NbMoInC in P-3m1 by DFT (PBEsol) (remark: without LO-TO splitting) -> top optical phonon 662 cm⁻¹
tetragonal Pt₇W in I4/mmm by GFN1-xTB (tight binding) (remark: without LO-TO splitting) -> top optical phonon 151 cm⁻¹
Lu2InGaC2O2 in P3m1 by SevenNet-0+D3(BJ) (machine-learned potential) (remark: without LO-TO splitting) -> top optical phonon 562 cm⁻¹
trigonal Co₃Fe₃Pt₄ in P3m1 by MACE-MPA-0 (machine-learned potential) (remark: without LO-TO splitting) -> top optical phonon 239 cm⁻¹
B6P3BiSb2 in P3m1 by DFT (PBEsol) (remark: without LO-TO splitting) -> top optical phonon 769 cm⁻¹
Pd3Ni3Ge2Si2 in Cm by PET-OMat-S (machine-learned potential) (remark: without LO-TO splitting) -> top optical phonon 401 cm⁻¹
orthorhombic Al₆Co₅Ir in Cmmm by SevenNet-l3i5 (machine-learned potential) (remark: without LO-TO splitting) -> top optical phonon 390 cm⁻¹
trigonal Cu₃Ti₂W₂ in P3m1 by EAM (force field) (remark: without LO-TO splitting) -> top optical phonon 375 cm⁻¹
rhombohedral Mn₂O₃ in R3̄, (0001)-plane biaxial strain: -1% by SevenNet-l3i5 (machine-learned potential) (remark: doubtful; without LO-TO splitting) -> top optical phonon 568 cm⁻¹
orthorhombic BaCeGe₂ in Cmcm by PET-OMat-S (machine-learned potential) (remark: without LO-TO splitting) -> top optical phonon 181 cm⁻¹
triclinic C₁₈H₄I₄N₄S₄ in P1̄ by PET-OMat-S+D3(BJ) (machine-learned potential) (remark: without LO-TO splitting) -> top optical phonon 3125 cm⁻¹
Al5N3As2 in Cm by MACE-MPA-0 (machine-learned potential) (remark: without LO-TO splitting) -> top optical phonon 634 cm⁻¹
AgBaOH in P4/nmm by MACE-MPA-0 (machine-learned potential) (remark: without LO-TO splitting) -> top optical phonon 848 cm⁻¹
hexagonal CuIn₃NiPdY₃ in P6̄ by SevenNet-0 (machine-learned potential) (remark: without LO-TO splitting) -> top optical phonon 144 cm⁻¹
PtCu8 in I4/mmm by EAM (force field) (remark: without LO-TO splitting) -> top optical phonon 251 cm⁻¹
cubic Co₇Mn in Im3̄m by hybrid DFT (HSE06) (remark: without LO-TO splitting) -> top optical phonon 314 cm⁻¹